bare a-InGaZnO4, surface Zn atom (bonded to 3 O, and to C and Zn of the adsorbate; 1.4 Å below the adsorbate-free surface's top heavy atom) beside intact adsorbed ZnEt2, coverage 0.86 per nm² by r2SCAN ΔSCF on r2SCAN+rVV10 geometries (remark: its lab check passed, but had no case like this; one small patch, and a learned potential made the glass; its calibration, in a metal, may not carry over; at best metastable, as a reacted form is lower) -> E_B(Zn 2p3/2) (adsorbate-free surface E_vac = 0, calibrated to one experimental line) 1027.38 eV
hydroxyl-terminated wurtzite ZnO(0001) with bridging OH at a surface density of 5.6 nm⁻², Zn atom (in C2H5Zn; bonded to C, and to 2 O of the surface) of the adsorbed product of the step O-H* + ZnEt2 → O-ZnEt* + C2H6, coverage 0.92 per nm² by PBEsol ΔSCF on r2SCAN+rVV10 geometries (remark: its lab check passed, but had no case like this; the slab has an unscreened polarization field; the slab's own field lowers the top's lines by roughly 0.2 eV against the substrate's; its calibration, in a metal, may not carry over; the product may have lower forms) -> E_B(Zn 2p3/2) (adsorbate-free surface E_vac = 0, calibrated to one experimental line) 1024.76 eV